hexagonal SrPtCu4 (#187), point defect Pd_{Cu} (6-fold site), 1-in-24 replacement by r2SCAN meta-GGA → energy of substitution -0.57 eV
tetragonal SrMg5Y4 (#123), point defect La_{Y} (next to 8 Mg and 6 Y), 1-in-16 replacement by PET-MAD-S 1.6 (machine-learned potential) → energy of substitution 0.00 eV
Ti2WMoSe8 (Imm2), Cl substituting for Se (site 3 of 4), 1 in 16 by HSE06+D3(BJ) (remark: doubtful: it includes the strain energy of another functional's geometry) → energy of substitution -0.74 eV
cubic Laves phase NbCo2, point defect Li_{Nb}, 1-in-8 replacement by DFT-LDA (remark: doubtful: it includes the strain energy of another functional's geometry) → energy of substitution 0.79 eV
Ba7Al10 (R-3m), Ge substituting for Al (site 2 of 3), 1 in 20 by BEEF-vdW (remark: doubtful: it includes the strain energy of another functional's geometry) → energy of substitution -0.60 eV
rhombohedral RbPt2Se3 (#166), point defect P_{Se}, 1-in-12 replacement by optPBE-vdW (remark: doubtful: it includes the strain energy of another functional's geometry) → energy of substitution 0.65 eV
monoclinic Zr2TiSnS8 (#10), point defect N_{S} (site 2 of 4), 1-in-16 replacement by PET-OMAD-S (machine-learned potential) (remark: doubtful: it includes the strain energy of another functional's geometry) → energy of substitution 1.64 eV
Sr2Hf3S8 (C2/m), F substituting for S (site 1 of 3), 1 in 16 by PET-MAD-S 1.6 (machine-learned potential) → energy of substitution -1.81 eV